Computed values

Compound  Space group  Method  Remark  Calculated band-gap energy [eV]
Tl3Er2SbS6  C2/m  HSE06  4f levels left out  1.39
Sc4CuAl3  P4/mmm  r2SCAN  -  0.00
hydrodresserite (BaAl2(CO3)2(OH)4·3H2O)  -  HSE06  -  7.39
CuRuF6  P-1  HSE06  -  2.52
SnV4Te8  F-43m  r²SCAN+rVV10  -  0.00
Fe3PdPt2  Imma  HSE06  -  0.00
K6CdF8  Fm-3m  r2SCAN  -  5.53
CaBi4S7  Cm  GW (G0W0@r²SCAN)  -  1.73
MgPuCl6  C2/m  HSE06  -  2.59
Sr5Ag2Sn  I4/mcm  r2SCAN  -  0.00
Na3PO3Se  R3c  HSE06  -  4.93
MnScInS3  Pnma  HSE06  -  1.45